Crystal  Symmetry  Case  Functional  Result
Bi4TeSe3  R-3m  -1% biaxial strain in the (0001) plane  LDA  mean atomic volume 27.9 A^3/atom
cubic MgPtAgGa  F-43m  at 2 GPa  TPSS  electronic density of states near the Fermi level (within about 0.2 eV) 0.312 states/eV per atom; mean Fermi speed 10.44 10⁵ m/s